HF on hydroxylated wurtzite ZnO (10-10) with 3.0 on-top OH, 3.0 bridging OH and 3.0 co-adsorbed H2O molecules per nm², coverage 0.75 per nm², intact
functional: RPBE-D3//r2SCAN+rVV10
remark: not checked against measurements; at best metastable, as a reacted form is lower in r2SCAN+rVV10
energy of adsorption, negative when adsorption is favorable: -0.73 eV

O vacancy with 2 N in place of 2 O beside it near the interface of amorphous Al2O3 on amorphous In3GaZn2O8, 0.4 Å into the amorphous In3GaZn2O8 from interface 1
functional: HSE
remark: one site in one model; the glass itself may hold the carrier; includes a wider rearrangement of the stack; this method missed its lab check
ε(+1/0) − E_VBM, a-In3GaZn2O8: 2.02 eV

monoclinic HfO2 [P21/c], vacancy of O, on the O site with 4 Hf neighbours at a mean 2.20 Å, net spin 1 μB at charge +1 and 0 μB at charge 0, in a metastable form at charge +1
functional: HISS
remark: such values missed their lab check
vertical luminescence energy for conduction-band electron capture, initial defect charge +1: 1.20 eV
vertical electron photoionization energy of the defect in charge state 0: 3.33 eV

CCCC* → 2 C2* on Rh(211)
functional: harmonic transition-state theory on rev-vdW-DF2
remark: this method missed its lab check on barriers
log10(k1/s⁻¹), forward step, T = 200 °C: 6.0
log10(k1/s⁻¹), forward step, T = 300 °C: 7.3
log10(k1/s⁻¹), forward step, T = 400 °C: 8.2
log10 of the reverse rate constant in s⁻¹ at 300 °C, per site at unit coverages: 0.7

tungsten carbide (WC) [P-6m2], silver diffusing by the vacancy mechanism, on W's site, paired with a vacancy of W
functional: PBEsol on r2SCAN geometries
remark: not checked against measurements; activation energies built on it missed their lab check
barrier to migration parallel to the (001) plane: 3.96 eV
upper-bound activation energy for migration in three dimensions: 4.52 eV
peak energy of the highest impurity–vacancy exchange step, measured from the most strongly bound impurity–vacancy pair: 2.71 eV

titanium trialuminide (TiAl3) [I4/mmm], cobalt on the titanium site (Co(Ti)), rich limits set by the pure elements or spontaneous vacancies, ignoring other compounds
functional: r²SCAN
remark: not checked against measurements
Co impurity formation energy in the Ti-rich limit, referenced to bulk Co: 1.53 eV
Co impurity formation energy in the Al-rich limit, referenced to bulk Co: -0.21 eV

the gas-phase dissociative ionization e⁻ + RuClBr → RuCl⁺ + Br + 2 e⁻
functional: CCSD(T)//ωB97X-D3(BJ)
remark: not checked against measurements
0 K thermochemical limit for the reaction: 11.61 eV

β-silicon nitride [P63/m], titanium in an interstitial position (Ti(i)), net spin 2 μB at charge 0 and 1 μB at charge -1, in a metastable form at charge 0
functional: HISS + one-dimensional multiphonon theory with HSE06 coupling
remark: one charge is never the lowest (negative U); the carrier changes its orbital on the way; from an extrapolated curve; depends on where the coupling is taken; such values missed their lab check badly, and real capture can be far faster
electron capture cross section by direct multiphonon emission at room temperature for the defect in charge state 0: 2.1e-17 cm²

wurtzite GaN with Zn on 25% of the cation sites and W on 8.33% of the cation sites, stress-free, one quasi-random Ga32Zn12W4N48 cell
functional: r2SCAN+rVV10
remark: the gap is narrow, which makes responses unsure
mean basal-plane Born effective charge of N (⊥ c): -2.61 e
mean Z*∥(N), parallel to c: -2.78 e

Ru(0001), with a quarter layer of O in hcp hollows (2×2), C atom (bonded to O and 2 C; one of 2 alike) of intact adsorbed acetylacetone (enol), coverage 0.99 per nm²
functional: PBEsol ΔSCF on r2SCAN+rVV10 geometries
remark: not checked against measurements
core-level C 1s binding-energy shift (relative to C bonded to O and 2 C in gaseous Hacac, 1.25, 1.43 and 1.50 Å from its heavy neighbours, after adding the adsorbate-free surface's work function): -1.68 eV

corundum (aluminum oxide), zinc–carbon complex (Zn(Al)–C(Al)), charge 0, atom: C with 3 O at 1.28 to 1.32 Å, part of the defect
functional: r2SCAN ΔSCF
remark: such values missed their lab check; less sure, as charge may have moved towards the hole
C 1s core-level binding energy shift relative to substitutional C on the Al site in charge state +1: -0.50 eV
final-state component of the C 1s CLS (vs. C_Al with q = +1): 0.00 eV

Cu2O(100) with 5.6 bridging OH/nm² (model of native copper oxide), tricarbonyl(trimethylenemethane)ruthenium adsorbed on a full inhibitor layer of acetic acid (bound by AcOH + OH* → C2H3O2* + H2O; 5.6 per nm²), less one molecule per cell,, 1.43 nm² cell
functional: HSE06-D3(BJ)//r2SCAN+rVV10
remark: not checked against measurements
non-dissociative adsorption energy (negative if bound): -0.71 eV